First-principles data

Compound	Symmetry	System	Functional	Remark	Result
Pt2HfSe3Te3	Cm	-	r2SCAN+rVV10	doubtful: the gap is so narrow that the bands may be inverted	harmonic mean of the directional hole effective masses 0.646 mₑ
Ti7Rh6	R-3m	-	MACE-MPA-0 (machine-learned potential)	-	incompressibility 171 GPa
Mg2Pb3Se5	R-3m	cell parameters taken from Pb3Cd2Se5	mBEEF	-	theoretical band gap Eg 0.9 eV
Hf3WO8	P-4m2	-	TPSS	doubtful: it includes the strain energy of another functional's geometry	heat of formation -3.0 eV per atom